{"formula": "MoP", "sg": "P-6m2", "case": "Cu migration by the interstitial mechanism", "xc": "optB86b-vdW on r²SCAN geometries", "remark": "not checked against measurements", "migration energy along [001] [eV]": 1.92, "3D migration barrier [eV]": 2.58, "solution energy at the highest saddle point, relative to bulk Cu [eV]": 5.21}